Relaxed structures from a DFT study of interstitial He at the C core of the basal 90° Shockley partial in SiC (P63mc)

They can include metastable forms and reference structures, such as a clean host or a free molecule. Learned potentials proposed many of the starting structures, and made any amorphous part.

The defect in the dipole's cell (C448HeSi448), relaxed in r2SCAN:
897
Lattice="19.5304 -20.1947 -1.4829 17.7455 20.1947 1.5496 0 0 12.3107" pbc="T T T"
C 7.001 -2.991 -0.083
Si 5.32 -2.268 -0.101
C 19.102 -17.97 -0.036
Si 20.9 -17.346 -0.036
C 20.984 -15.452 -0.012
C 15.69 -15.424 -0.016
Si 17.463 -14.801 -0.01
Si 22.777 -14.827 -0.005
C 17.5 -12.908 0.012
C 22.815 -12.921 0.022
Si 15.737 -12.276 0.013
Si 21.042 -12.286 0.02
Si 26.389 -12.313 0.045
C 10.429 -10.417 0.024
C 15.736 -10.396 0.033
C 21.052 -10.391 0.04
Si 13.963 -9.779 0.033
Si 19.272 -9.76 0.041
Si 24.619 -9.747 0.049
C 8.647 -7.955 0.005
Si 10.42 -7.36 0.038
C 31.811 -5.315 0.027
Si 6.929 -4.862 -0.032
Si 28.178 -4.574 0.036
C 33.734 -2.811 -0.009
C 28.168 -2.601 0.001
Si 31.966 -2.149 -0.024
C 26.399 -10.395 0.052
C 13.94 -7.9 0.052
C 19.25 -7.863 0.061
C 24.615 -7.83 0.065
C 29.973 -7.823 0.051
Si 15.696 -7.258 0.061
Si 21.022 -7.23 0.067
Si 26.399 -7.176 0.066
C 10.411 -5.512 0.063
C 15.643 -5.374 0.086
C 20.967 -5.339 0.088
C 26.383 -5.255 0.081
Si 12.136 -4.817 0.085
Si 17.391 -4.727 0.091
Si 22.737 -4.693 0.096
C 12.078 -2.93 0.131
C 17.277 -2.834 0.116
C 22.62 -2.799 0.126
Si 15.482 -2.218 0.126
Si 20.793 -2.187 0.12
Si 26.224 -2.075 0.133
C 20.577 -0.304 0.14
Si 18.772 0.323 0.13
Si 10.312 -2.404 0.152
C 15.259 -0.332 0.153
Si 13.435 0.284 0.2
Si 24.048 0.369 0.196
C 25.842 -0.22 0.301
C 9.889 -0.565 0.448
C 8.297 -0.566 1.108
C 29.62 -0.194 1.302
Si 7.885 -2.4 1.442
C 2.92 -0.321 1.414
Si 4.743 0.289 1.373
Si 31.41 0.386 1.423
C 4.932 2.181 1.431
Si 6.774 2.767 1.44
Si 18.244 -17.333 1.505
C 23.657 -15.471 1.53
C 18.329 -15.441 1.526
Si 14.834 -14.777 1.527
Si 20.111 -14.812 1.531
C 14.858 -12.894 1.549
Si 7.766 -7.354 1.538
C 7.778 -5.499 1.521
C 4.429 -2.882 1.45
C 30.997 -2.758 1.528
Si 2.707 -2.217 1.451
Si 34.667 -2.185 1.524
Si 29.208 -2.05 1.499
C 34.877 -0.291 1.487
Si 36.681 0.333 1.499
C 31.586 2.275 1.497
Si 33.36 2.882 1.51
Si 28.167 3.02 1.525
C 6.821 4.678 1.494
C 28.18 4.868 1.54
Si 29.949 5.451 1.538
Si 10.43 10.441 1.543
C 15.799 12.311 1.53
C 21.098 12.28 1.534
Si 17.583 12.931 1.527
Si 22.869 12.882 1.535
Si 12.242 12.977 1.528
C 17.642 14.824 1.505
C 22.903 14.757 1.511
Si 19.432 15.45 1.5
Si 14.098 15.486 1.502
C 19.55 17.347 1.469
Si 17.807 17.995 1.469
C 20.152 -12.913 1.554
C 25.489 -12.944 1.577
Si 13.092 -12.272 1.55
Si 18.383 -12.283 1.555
Si 23.713 -12.295 1.567
C 13.088 -10.406 1.568
C 18.388 -10.394 1.575
C 23.725 -10.389 1.583
Si 11.313 -9.808 1.566
Si 16.613 -9.764 1.576
Si 21.942 -9.754 1.583
Si 27.292 -9.745 1.594
C 11.302 -7.946 1.577
C 16.588 -7.874 1.596
C 21.928 -7.85 1.602
C 27.296 -7.817 1.601
Si 13.053 -7.297 1.592
Si 18.351 -7.242 1.603
Si 23.706 -7.209 1.607
Si 29.079 -7.169 1.589
C 13.017 -5.423 1.619
C 18.294 -5.355 1.626
C 23.664 -5.31 1.628
C 29.092 -5.234 1.576
Si 9.541 -4.919 1.601
Si 14.75 -4.751 1.629
Si 20.053 -4.714 1.632
Si 30.923 -4.658 1.563
Si 25.445 -4.645 1.631
C 21.252 2.229 1.647
C 26.432 2.389 1.638
Si 12.314 2.773 1.649
Si 17.707 2.838 1.642
Si 22.989 2.876 1.646
C 12.242 4.676 1.604
C 17.619 4.727 1.612
C 22.923 4.76 1.611
Si 8.628 5.291 1.561
Si 14.026 5.335 1.603
Si 19.383 5.365 1.608
Si 24.665 5.43 1.596
C 8.637 7.223 1.555
C 13.995 7.243 1.578
C 19.342 7.257 1.584
C 24.644 7.299 1.578
C 29.955 7.32 1.558
Si 12.207 7.868 1.57
Si 17.561 7.88 1.579
Si 22.87 7.892 1.579
Si 28.181 7.92 1.562
C 12.208 9.782 1.551
C 17.551 9.771 1.557
C 22.856 9.764 1.563
Si 15.777 10.409 1.551
Si 21.089 10.394 1.556
Si 26.397 10.377 1.566
C 9.556 -3.088 1.665
C 14.649 -2.858 1.661
C 19.934 -2.821 1.656
C 25.351 -2.746 1.669
Si 12.864 -2.258 1.68
Si 18.125 -2.201 1.657
Si 23.486 -2.157 1.669
C 17.922 -0.316 1.671
C 23.219 -0.279 1.721
Si 16.11 0.31 1.684
Si 21.42 0.338 1.683
C 10.52 2.09 1.654
C 15.947 2.204 1.654
C 12.576 -0.374 1.762
Si 10.702 0.188 1.891
Si 26.624 0.544 1.883
Si 7.487 0.205 2.749
Si 28.832 0.548 2.806
C 5.614 -0.363 2.877
C 19.101 -17.97 3.041
Si 20.899 -17.345 3.042
Si 6.932 -4.856 3.045
C 7.007 -2.984 2.994
Si 5.329 -2.258 2.974
C 32.236 -0.262 2.976
Si 2.066 0.32 2.96
Si 34.034 0.349 3.021
C 7.685 2.104 2.968
C 2.238 2.212 2.982
C 34.205 2.239 3.047
C 29.009 2.394 3.042
Si 4.053 2.825 2.977
Si 30.768 2.943 3.043
Si 5.931 5.334 3.034
C 14.974 14.842 3.044
C 20.285 14.804 3.044
Si 22.066 15.416 3.042
Si 16.776 15.465 3.04
C 16.892 17.363 3.013
C 20.984 -15.451 3.066
C 15.69 -15.424 3.062
Si 17.463 -14.801 3.068
Si 22.776 -14.827 3.073
C 17.5 -12.908 3.09
C 22.815 -12.921 3.1
Si 15.737 -12.276 3.091
Si 21.042 -12.286 3.098
Si 26.389 -12.312 3.123
C 10.429 -10.417 3.102
C 15.736 -10.396 3.11
C 21.052 -10.391 3.117
C 26.4 -10.395 3.129
Si 13.963 -9.778 3.111
Si 19.272 -9.76 3.118
Si 24.619 -9.747 3.127
C 8.648 -7.954 3.083
C 13.94 -7.899 3.129
C 19.25 -7.863 3.138
C 24.615 -7.83 3.143
C 29.973 -7.823 3.129
Si 10.42 -7.357 3.115
Si 15.695 -7.258 3.138
Si 21.022 -7.23 3.144
Si 26.399 -7.176 3.144
C 10.411 -5.508 3.14
C 31.811 -5.315 3.104
Si 28.178 -4.574 3.114
C 33.734 -2.811 3.069
C 28.168 -2.601 3.079
Si 31.966 -2.149 3.054
Si 9.546 2.694 3.14
C 9.53 4.629 3.117
C 14.939 4.712 3.149
C 25.547 4.831 3.136
C 30.813 4.816 3.071
Si 11.323 5.299 3.132
Si 16.713 5.354 3.145
Si 22.033 5.381 3.146
Si 27.302 5.465 3.09
C 11.312 7.223 3.11
C 16.673 7.253 3.121
C 21.997 7.266 3.122
C 27.296 7.326 3.1
Si 9.532 7.868 3.094
Si 14.887 7.875 3.115
Si 20.222 7.882 3.119
Si 25.521 7.911 3.112
C 9.538 9.791 3.083
C 14.883 9.774 3.093
C 20.208 9.766 3.098
C 25.511 9.771 3.106
Si 13.106 10.419 3.087
Si 18.439 10.403 3.092
Si 23.738 10.383 3.099
C 13.126 12.331 3.069
C 18.456 12.299 3.07
C 23.738 12.256 3.079
Si 14.919 12.946 3.065
Si 20.233 12.916 3.068
C 15.643 -5.374 3.163
C 20.967 -5.339 3.166
C 26.383 -5.255 3.158
Si 12.137 -4.818 3.162
Si 17.391 -4.727 3.169
Si 22.737 -4.693 3.173
C 12.081 -2.932 3.21
C 17.276 -2.834 3.194
C 22.62 -2.799 3.204
Si 10.317 -2.407 3.234
Si 15.48 -2.218 3.203
Si 20.793 -2.187 3.198
Si 26.225 -2.075 3.21
C 15.255 -0.332 3.23
C 20.577 -0.304 3.217
Si 18.771 0.323 3.208
C 13.251 2.173 3.201
C 18.61 2.215 3.185
C 23.869 2.259 3.191
Si 15.025 2.819 3.185
Si 20.361 2.851 3.181
Si 25.571 2.969 3.175
C 20.279 4.737 3.152
Si 13.427 0.28 3.276
Si 24.048 0.369 3.274
C 25.842 -0.22 3.379
C 9.893 -0.573 3.53
C 8.305 -0.56 4.179
C 29.62 -0.195 4.38
Si 4.755 0.291 4.443
C 4.433 -2.879 4.525
Si 7.886 -2.394 4.519
Si 2.709 -2.215 4.527
C 2.927 -0.32 4.488
Si 31.41 0.386 4.501
C 4.937 2.183 4.506
Si 6.778 2.767 4.514
C 19.55 17.347 4.547
Si 17.807 17.995 4.547
C 18.002 19.891 4.521
Si 18.244 -17.333 4.583
C 23.658 -15.471 4.608
C 18.328 -15.441 4.603
Si 14.834 -14.776 4.605
Si 20.111 -14.812 4.609
C 14.858 -12.894 4.626
C 20.151 -12.913 4.632
Si 13.092 -12.272 4.628
Si 18.383 -12.282 4.633
Si 23.713 -12.294 4.644
C 13.088 -10.405 4.645
Si 11.313 -9.807 4.643
Si 7.766 -7.353 4.615
C 7.778 -5.498 4.598
Si 30.923 -4.658 4.64
C 30.997 -2.758 4.606
Si 34.667 -2.185 4.601
Si 29.207 -2.05 4.577
C 34.877 -0.291 4.565
Si 36.68 0.333 4.577
C 31.586 2.275 4.574
Si 33.36 2.882 4.588
Si 28.167 3.02 4.602
C 6.821 4.677 4.571
C 28.18 4.868 4.618
Si 8.628 5.289 4.637
Si 29.949 5.451 4.616
C 8.637 7.222 4.632
C 29.955 7.32 4.636
Si 12.206 7.867 4.647
Si 28.181 7.92 4.64
C 12.207 9.78 4.628
C 17.551 9.771 4.635
C 22.857 9.764 4.64
Si 10.43 10.441 4.621
Si 15.777 10.409 4.628
Si 21.089 10.395 4.634
Si 26.398 10.378 4.643
C 15.799 12.311 4.607
C 21.099 12.281 4.611
Si 17.583 12.931 4.605
Si 22.871 12.884 4.613
Si 12.241 12.977 4.605
C 17.642 14.824 4.583
C 22.906 14.76 4.589
Si 14.097 15.486 4.58
Si 19.432 15.45 4.578
C 25.489 -12.943 4.654
C 18.388 -10.394 4.653
C 23.725 -10.388 4.661
Si 16.613 -9.764 4.654
Si 21.942 -9.754 4.661
Si 27.292 -9.745 4.671
C 11.302 -7.945 4.655
C 16.587 -7.874 4.674
C 21.927 -7.85 4.68
C 27.296 -7.817 4.679
Si 13.053 -7.297 4.67
Si 18.351 -7.242 4.68
Si 23.706 -7.209 4.685
Si 29.079 -7.169 4.667
C 13.017 -5.423 4.697
C 18.294 -5.354 4.703
C 23.664 -5.31 4.706
C 29.092 -5.234 4.654
Si 9.54 -4.918 4.68
Si 14.751 -4.751 4.707
Si 20.053 -4.713 4.71
Si 25.445 -4.645 4.709
C 9.555 -3.087 4.745
C 14.649 -2.858 4.74
C 19.933 -2.821 4.734
C 25.351 -2.746 4.746
Si 18.125 -2.201 4.734
Si 23.486 -2.157 4.747
C 17.921 -0.316 4.748
C 10.512 2.087 4.726
C 15.943 2.203 4.728
C 21.252 2.229 4.724
C 26.432 2.389 4.716
Si 12.307 2.771 4.725
Si 17.705 2.838 4.718
Si 22.989 2.876 4.723
C 12.24 4.674 4.681
C 17.618 4.726 4.689
C 22.924 4.76 4.688
Si 14.024 5.333 4.681
Si 19.382 5.365 4.685
Si 24.666 5.43 4.674
C 13.994 7.241 4.656
C 19.341 7.257 4.661
C 24.644 7.299 4.655
Si 17.561 7.88 4.656
Si 22.87 7.893 4.657
Si 12.865 -2.259 4.76
C 12.576 -0.375 4.842
C 23.22 -0.279 4.799
Si 16.107 0.31 4.761
Si 21.42 0.338 4.76
Si 10.703 0.186 4.97
Si 26.624 0.544 4.961
Si 7.488 0.205 5.824
Si 28.832 0.548 5.883
C 5.615 -0.363 5.953
Si 2.068 0.32 6.035
C 7.685 2.105 6.043
C 19.102 -17.97 6.119
Si 20.9 -17.346 6.119
C 20.984 -15.451 6.144
C 15.69 -15.424 6.14
Si 17.463 -14.801 6.146
Si 6.932 -4.858 6.121
C 7.007 -2.985 6.068
C 33.734 -2.811 6.146
Si 5.329 -2.257 6.051
Si 31.966 -2.149 6.131
C 32.236 -0.262 6.054
Si 34.034 0.35 6.098
C 2.239 2.212 6.058
C 34.205 2.24 6.124
C 29.009 2.394 6.119
Si 4.054 2.825 6.053
Si 30.768 2.943 6.121
C 30.813 4.816 6.149
Si 5.931 5.334 6.11
C 13.126 12.331 6.147
C 18.457 12.299 6.147
Si 14.919 12.946 6.142
Si 20.233 12.917 6.146
C 14.974 14.842 6.122
C 20.287 14.805 6.122
Si 22.067 15.419 6.118
Si 16.776 15.465 6.117
C 16.892 17.363 6.091
Si 22.777 -14.827 6.151
C 17.5 -12.908 6.168
C 22.815 -12.921 6.177
Si 15.737 -12.276 6.169
Si 21.042 -12.286 6.176
Si 26.389 -12.311 6.2
C 10.429 -10.417 6.179
C 15.736 -10.396 6.188
C 21.052 -10.391 6.195
C 26.399 -10.394 6.207
Si 13.963 -9.778 6.188
Si 19.272 -9.76 6.196
Si 24.619 -9.746 6.204
C 8.648 -7.955 6.159
C 13.94 -7.899 6.207
C 19.25 -7.863 6.216
C 24.615 -7.83 6.22
C 29.973 -7.822 6.207
Si 10.419 -7.357 6.193
Si 15.695 -7.258 6.216
Si 21.022 -7.23 6.222
Si 26.399 -7.176 6.222
C 10.41 -5.508 6.218
C 15.643 -5.374 6.241
C 20.967 -5.339 6.244
C 26.383 -5.255 6.236
C 31.811 -5.315 6.182
Si 12.137 -4.818 6.241
Si 17.391 -4.727 6.247
Si 28.178 -4.574 6.191
C 28.168 -2.601 6.156
Si 9.546 2.695 6.213
C 9.53 4.63 6.194
C 14.94 4.712 6.226
C 20.279 4.737 6.229
C 25.547 4.831 6.213
Si 11.324 5.3 6.21
Si 16.714 5.354 6.222
Si 22.033 5.381 6.223
Si 27.302 5.465 6.168
C 11.313 7.224 6.188
C 16.674 7.253 6.198
C 21.997 7.266 6.199
C 27.296 7.325 6.177
Si 9.532 7.87 6.171
Si 14.887 7.875 6.192
Si 20.222 7.883 6.196
Si 25.521 7.911 6.19
C 9.538 9.792 6.16
C 14.883 9.774 6.17
C 20.208 9.766 6.176
C 25.511 9.771 6.183
Si 13.106 10.419 6.164
Si 18.439 10.403 6.169
Si 23.738 10.383 6.176
C 23.739 12.256 6.157
Si 22.737 -4.693 6.251
C 12.081 -2.932 6.289
C 17.276 -2.834 6.271
C 22.62 -2.799 6.281
Si 10.317 -2.407 6.315
Si 15.48 -2.218 6.281
Si 20.793 -2.187 6.275
Si 26.225 -2.075 6.288
C 15.255 -0.332 6.309
C 20.577 -0.304 6.295
Si 18.771 0.323 6.285
C 13.252 2.173 6.276
C 18.609 2.215 6.261
C 23.869 2.259 6.269
Si 15.025 2.82 6.261
Si 20.36 2.851 6.258
Si 25.571 2.969 6.253
Si 13.427 0.281 6.354
Si 24.048 0.369 6.352
C 25.842 -0.22 6.457
C 9.892 -0.574 6.611
C 8.302 -0.566 7.252
C 29.62 -0.195 7.457
Si 4.752 0.29 7.518
C 4.429 -2.881 7.6
Si 7.882 -2.401 7.596
Si 2.708 -2.216 7.604
C 2.925 -0.32 7.564
C 34.878 -0.291 7.642
Si 31.41 0.386 7.579
C 4.935 2.182 7.582
Si 6.775 2.769 7.588
C 6.822 4.68 7.647
C 19.55 17.348 7.623
Si 17.807 17.995 7.624
C 18.003 19.891 7.597
Si 18.244 -17.333 7.66
C 23.659 -15.472 7.686
C 18.329 -15.441 7.681
Si 14.834 -14.777 7.682
Si 20.111 -14.812 7.686
C 14.858 -12.894 7.704
C 20.152 -12.913 7.71
C 25.489 -12.944 7.732
Si 13.092 -12.272 7.706
Si 18.383 -12.283 7.71
Si 23.713 -12.295 7.722
C 13.088 -10.406 7.723
C 18.388 -10.394 7.73
C 23.725 -10.389 7.739
Si 11.313 -9.808 7.721
Si 16.613 -9.764 7.731
Si 21.942 -9.754 7.739
Si 27.291 -9.745 7.749
C 11.302 -7.946 7.732
Si 7.767 -7.357 7.691
Si 13.053 -7.297 7.748
Si 29.079 -7.168 7.745
C 7.779 -5.503 7.673
C 29.092 -5.234 7.732
Si 30.923 -4.658 7.718
C 30.997 -2.758 7.684
Si 34.667 -2.185 7.679
Si 29.207 -2.05 7.655
Si 36.681 0.333 7.654
C 31.586 2.275 7.652
Si 33.36 2.882 7.665
Si 28.167 3.02 7.68
C 28.18 4.868 7.696
Si 8.628 5.297 7.711
Si 29.949 5.451 7.693
C 8.637 7.226 7.708
C 13.995 7.243 7.734
C 19.342 7.257 7.738
C 24.644 7.299 7.733
C 29.955 7.32 7.714
Si 12.208 7.87 7.724
Si 17.561 7.881 7.733
Si 22.87 7.892 7.734
Si 28.181 7.92 7.717
C 12.208 9.782 7.705
C 17.551 9.772 7.712
C 22.856 9.764 7.717
Si 10.43 10.442 7.698
Si 15.777 10.41 7.705
Si 21.089 10.395 7.711
Si 26.398 10.377 7.72
C 15.799 12.311 7.684
C 21.099 12.281 7.689
Si 17.583 12.932 7.682
Si 22.87 12.883 7.69
Si 12.242 12.977 7.683
C 17.642 14.824 7.66
C 22.906 14.759 7.666
Si 14.097 15.486 7.657
Si 19.432 15.45 7.655
C 16.588 -7.874 7.752
C 21.928 -7.85 7.757
C 27.296 -7.817 7.757
Si 18.351 -7.242 7.758
Si 23.706 -7.209 7.763
C 13.017 -5.423 7.775
C 18.294 -5.355 7.781
C 23.664 -5.31 7.783
Si 9.539 -4.919 7.759
Si 14.75 -4.751 7.785
Si 20.053 -4.714 7.787
Si 25.445 -4.645 7.786
C 9.553 -3.087 7.825
C 14.649 -2.857 7.818
C 19.934 -2.821 7.811
C 25.351 -2.746 7.824
Si 12.865 -2.257 7.839
Si 18.125 -2.201 7.812
Si 23.486 -2.157 7.825
C 17.922 -0.316 7.825
Si 16.109 0.311 7.837
Si 21.42 0.338 7.838
C 10.522 2.091 7.796
C 15.946 2.204 7.804
C 21.251 2.229 7.802
C 26.432 2.389 7.794
Si 12.316 2.774 7.802
Si 17.707 2.838 7.795
Si 22.989 2.876 7.801
C 12.244 4.677 7.759
C 17.619 4.727 7.766
C 22.923 4.76 7.766
Si 14.027 5.336 7.758
Si 19.383 5.365 7.762
Si 24.665 5.43 7.751
C 12.575 -0.373 7.922
C 23.219 -0.279 7.877
Si 26.624 0.544 8.039
Si 10.697 0.187 8.053
Si 7.477 0.187 8.895
C 5.606 -0.368 9.028
Si 28.832 0.548 8.961
C 6.994 -3.009 9.136
Si 5.325 -2.265 9.127
C 32.236 -0.262 9.131
Si 2.068 0.32 9.112
C 7.684 2.115 9.105
C 2.239 2.212 9.136
Si 4.054 2.824 9.13
C 19.102 -17.97 9.197
Si 20.9 -17.346 9.197
C 20.984 -15.452 9.221
C 15.69 -15.424 9.217
Si 17.463 -14.801 9.223
Si 22.777 -14.828 9.228
C 17.5 -12.908 9.245
Si 15.737 -12.276 9.247
C 8.647 -7.955 9.238
Si 6.926 -4.871 9.194
C 33.734 -2.811 9.224
C 28.168 -2.601 9.234
Si 31.966 -2.149 9.209
Si 34.034 0.349 9.176
C 34.205 2.24 9.202
C 29.009 2.394 9.197
Si 30.768 2.943 9.199
C 30.813 4.816 9.227
Si 5.932 5.333 9.188
Si 27.302 5.465 9.246
Si 9.533 7.87 9.249
C 9.538 9.792 9.238
C 14.884 9.776 9.247
Si 13.106 10.42 9.241
Si 18.438 10.403 9.247
C 13.126 12.331 9.224
C 18.456 12.299 9.225
C 23.738 12.255 9.234
Si 14.919 12.946 9.22
Si 20.232 12.916 9.223
C 14.974 14.842 9.2
C 20.285 14.804 9.199
Si 22.066 15.417 9.195
Si 16.776 15.465 9.195
C 16.892 17.363 9.168
C 22.815 -12.922 9.255
Si 21.042 -12.287 9.253
Si 26.39 -12.312 9.278
C 10.429 -10.417 9.257
C 15.736 -10.396 9.266
C 21.052 -10.391 9.273
C 26.399 -10.395 9.285
Si 13.963 -9.779 9.266
Si 19.272 -9.76 9.274
Si 24.619 -9.747 9.282
C 13.94 -7.9 9.285
C 19.25 -7.863 9.294
C 24.615 -7.83 9.298
C 29.973 -7.822 9.284
Si 10.42 -7.36 9.27
Si 15.696 -7.258 9.294
Si 21.022 -7.23 9.3
Si 26.399 -7.176 9.299
C 10.411 -5.511 9.294
C 15.643 -5.374 9.319
C 20.967 -5.339 9.321
C 26.383 -5.255 9.314
C 31.811 -5.315 9.26
Si 12.136 -4.818 9.318
Si 17.391 -4.727 9.324
Si 22.737 -4.693 9.329
Si 28.178 -4.574 9.269
C 17.277 -2.834 9.349
C 18.609 2.216 9.339
C 23.868 2.259 9.346
Si 9.579 2.739 9.274
Si 15.031 2.823 9.337
Si 20.36 2.851 9.336
Si 25.571 2.969 9.33
C 9.539 4.652 9.267
C 14.944 4.715 9.304
C 20.279 4.737 9.306
C 25.547 4.831 9.291
Si 11.335 5.312 9.288
Si 16.716 5.356 9.3
Si 22.033 5.381 9.301
C 11.316 7.231 9.265
C 16.675 7.254 9.275
C 21.997 7.266 9.277
C 27.296 7.325 9.255
Si 14.89 7.878 9.269
Si 20.222 7.882 9.274
Si 25.521 7.911 9.267
C 20.207 9.766 9.253
C 25.511 9.771 9.261
Si 23.738 10.382 9.253
C 12.08 -2.932 9.367
C 22.62 -2.799 9.359
Si 10.315 -2.406 9.397
Si 15.481 -2.217 9.358
Si 20.793 -2.187 9.353
Si 26.224 -2.075 9.366
C 15.258 -0.332 9.385
C 20.577 -0.304 9.373
Si 13.434 0.285 9.429
Si 18.772 0.323 9.363
Si 24.048 0.369 9.429
C 13.262 2.179 9.353
C 25.842 -0.22 9.534
C 9.879 -0.576 9.704
C 8.251 -0.64 10.321
C 29.62 -0.194 10.535
C 2.923 -0.321 10.643
Si 4.749 0.287 10.597
Si 18.244 -17.333 10.738
C 4.429 -2.884 10.679
Si 7.871 -2.438 10.663
Si 2.708 -2.217 10.682
Si 29.208 -2.05 10.733
C 34.878 -0.291 10.72
Si 36.681 0.333 10.731
Si 31.41 0.386 10.657
He 8.798 1.238 10.659
C 4.934 2.179 10.662
C 31.586 2.275 10.73
Si 6.773 2.768 10.67
Si 33.36 2.882 10.743
C 6.823 4.678 10.726
C 17.642 14.824 10.738
C 22.9 14.752 10.743
Si 19.432 15.45 10.732
Si 14.098 15.486 10.735
C 19.55 17.347 10.7
Si 17.807 17.995 10.701
C 18.003 19.891 10.674
C 23.658 -15.472 10.763
C 18.329 -15.441 10.759
Si 14.834 -14.777 10.76
Si 20.111 -14.812 10.764
C 14.858 -12.894 10.782
C 20.152 -12.913 10.787
C 25.489 -12.944 10.809
Si 13.092 -12.272 10.783
Si 18.383 -12.283 10.788
Si 23.713 -12.295 10.8
C 13.088 -10.406 10.801
C 18.388 -10.394 10.808
C 23.725 -10.389 10.816
Si 11.313 -9.808 10.799
Si 16.613 -9.764 10.809
Si 21.942 -9.754 10.816
Si 27.292 -9.745 10.827
C 11.302 -7.946 10.81
C 16.588 -7.874 10.829
C 21.928 -7.85 10.835
C 27.296 -7.817 10.834
Si 7.765 -7.356 10.771
Si 13.053 -7.297 10.826
Si 18.351 -7.242 10.836
Si 23.706 -7.209 10.84
Si 29.079 -7.169 10.822
C 7.776 -5.502 10.753
C 29.092 -5.234 10.81
Si 9.541 -4.927 10.835
Si 30.923 -4.658 10.796
C 30.998 -2.758 10.762
Si 34.667 -2.185 10.757
Si 28.167 3.02 10.758
C 12.257 4.695 10.837
C 17.62 4.728 10.845
C 22.923 4.76 10.844
C 28.18 4.868 10.773
Si 8.63 5.293 10.793
Si 14.034 5.345 10.837
Si 19.383 5.365 10.841
Si 24.665 5.43 10.829
Si 29.949 5.451 10.771
C 8.638 7.224 10.787
C 14 7.25 10.812
C 19.342 7.258 10.816
C 24.644 7.299 10.81
C 29.955 7.32 10.791
Si 12.209 7.871 10.803
Si 17.562 7.881 10.811
Si 22.87 7.892 10.812
Si 28.181 7.92 10.795
C 12.208 9.783 10.784
C 17.551 9.772 10.79
C 22.856 9.764 10.795
Si 10.431 10.442 10.776
Si 15.777 10.41 10.784
Si 21.088 10.394 10.789
Si 26.398 10.377 10.798
C 15.799 12.311 10.763
C 21.096 12.279 10.766
Si 17.583 12.931 10.76
Si 22.868 12.879 10.767
Si 12.242 12.977 10.761
C 13.017 -5.423 10.853
C 18.294 -5.355 10.859
C 23.664 -5.31 10.861
Si 14.751 -4.752 10.862
Si 20.053 -4.714 10.865
Si 25.445 -4.645 10.864
C 9.552 -3.1 10.9
C 14.652 -2.859 10.895
C 19.934 -2.821 10.889
C 25.351 -2.746 10.902
Si 12.868 -2.261 10.914
Si 18.126 -2.201 10.889
Si 23.486 -2.157 10.902
C 17.922 -0.316 10.903
Si 16.11 0.311 10.916
Si 21.42 0.338 10.916
C 10.589 2.136 10.889
C 15.945 2.204 10.884
C 21.251 2.229 10.88
C 26.432 2.389 10.871
Si 12.345 2.798 10.887
Si 17.707 2.839 10.874
Si 22.989 2.876 10.879
C 12.589 -0.376 10.995
C 23.219 -0.279 10.954
Si 10.741 0.198 11.123
Si 26.624 0.544 11.116
Si 7.431 0.165 12.002
Si 28.832 0.548 12.039
C 5.586 -0.376 12.119
C 32.236 -0.262 12.209
Si 2.068 0.319 12.191
C 7.671 2.098 12.215
C 2.239 2.211 12.214
Si 4.054 2.824 12.209
C 16.892 17.363 12.246
Si 34.034 0.349 12.254
C 34.205 2.239 12.28
C 29.009 2.394 12.275
Si 30.768 2.943 12.276
C 30.813 4.816 12.304
Si 5.932 5.333 12.266
Si 27.302 5.465 12.323
C 11.314 7.227 12.343
C 27.296 7.325 12.332
Si 9.533 7.87 12.328
Si 14.889 7.878 12.348
Si 25.521 7.91 12.345
C 9.538 9.792 12.316
C 14.884 9.776 12.327
C 20.207 9.765 12.331
C 25.511 9.771 12.339
Si 13.106 10.42 12.32
Si 18.438 10.403 12.325
Si 23.737 10.382 12.332
C 13.126 12.331 12.303
C 18.456 12.298 12.303
C 23.737 12.254 12.312
Si 14.919 12.946 12.298
Si 20.232 12.915 12.301
C 14.974 14.842 12.277
C 20.285 14.804 12.277
Si 22.065 15.414 12.273
Si 16.776 15.465 12.273
C 13.265 2.177 12.439
C 18.609 2.215 12.417
C 23.868 2.259 12.424
Si 9.569 2.709 12.381
Si 15.033 2.822 12.421
Si 20.36 2.851 12.414
Si 25.571 2.969 12.408
C 9.534 4.637 12.352
C 14.944 4.715 12.383
C 20.279 4.737 12.384
C 25.547 4.831 12.369
Si 11.33 5.306 12.365
Si 16.716 5.356 12.379
Si 22.033 5.381 12.379
C 16.675 7.254 12.354
C 21.997 7.266 12.355
Si 20.222 7.882 12.352
C 18.003 19.89 13.753
